DFT results

With DFT (LDA), we obtain for MoWSeTe3 (space group P3m1) a calculated width of the largest electronic gap close to E_F of 0.581 eV and a calculated highest occupied to lowest unoccupied eigenvalue gap of 0.581 eV.
Calculations on Si3C (space group P-4m2) with PBE+D4 yield an electronic density of states near the Fermi level (within about 0.4 eV) of 0.117 states/eV per atom.
Calculations on Pd2CaGe2 (space group I4/mmm) with DFT-PBEsol yield a mean atomic volume of 18.4 Å^3/atom.
Calculations on a substitutional Cd impurity at the Na site (Cd_Na) (3-fold site) in anticotunnite Na2S (1 out of 16) with DFT-PBEsol yield a length of lattice vector a of 7.059 angstrom, a lattice constant b of 4.316 angstrom, a unit-cell edge length c of 8.383 angstrom, a doped-site bond distance d_avg, averaged over the 3 nearest neighbours of 2.767 angstrom and a change in cell volume per atom of 1.119 %.
Calculations on a substitutional Ti impurity at the Zr site (Ti_Zr) in ZrHfO4 (space group Pmn21) (1 out of 4) with PET-OMat-S+D3(BJ) (machine-learned potential) yield a substitutional energy of 1.46 eV.
With optB88-vdW, we obtain for the PdCoGe (100) surface (space group P4/nmm) (7.1-Å-thick slab) (remark: doubtful: it includes the strain energy of another functional's geometry) a surface energy per unit area of 1.75 J m⁻².
Calculations on the orthorhombic BaF2 (010) surface (6.2-Å-thick slab) with PET-MAD-S 1.6 (machine-learned potential) yield a surface energy per unit area of 0.63 J m⁻². In the lab, BaF2 (phase not stated) shows a surface energy of 0.28 J/m² (78 K).
Calculations on Ti3Zr3Pb6O16Cl2 (space group Cm) (middle dopant–dopant configuration) with DFT-PBEsol yield a length of lattice vector a of 12.34 angstrom, a lattice constant b of 7.925 angstrom, a unit-cell edge length c of 9.346 angstrom and a shortest Cl–Cl distance of 3.970 angstrom.